initially bare a-Al2O3 with 2.7 HBr adsorbed per nm², reaction HBr(g) → HBr(surface, split or whole), lateral cell area of 1.11 nm²
functional: r²SCAN+rVV10
remark: not checked against measurements; a rebuilt layer, which a real surface needn't reach; one patch of a glass that a learned potential made
mean reaction energy between zero coverage and this coverage: -2.01 eV
coverage-averaged reaction energy, 0.9 nm⁻² → this coverage: -1.72 eV